Computed values

rev-vdW-DF2//r²SCAN+rVV10 predicts that the etch reaction 1/2 Ga2O3(s) + 3 HCl(g) + 2 NH3(g) → GaCl3(NH3)2(g) + 1.5 H2O(g) of bulk Ga2O3 (C2/m) (remark: only r2SCAN+rVV10 has a lab check's verdict) has an overall reaction energy per atom removed of -2.11 eV. RPBE//r²SCAN+rVV10 gives the etch reaction AlF3(s) + 2 HBr(g) → AlFBr2(g) + 2 HF(g) of bulk AlF3 (R-3c) (remark: only r2SCAN+rVV10 has a lab check's verdict) an overall reaction energy per atom removed of 2.20 eV.